Simulation summary

Formula & Space group & Method & Rms displacement along one axis at 298 K (Ba) [Å] & Rms displacement along one axis at 298 K (Bi) [Å] & Rms displacement along one axis at 298 K (Cm) [Å] & Rms displacement along one axis at 298 K (O) [Å] \\
\hline
Ba2BiCmO6 & P21/c & DFT-r2SCAN & 0.097 & 0.058 & 0.067 & 0.115 \\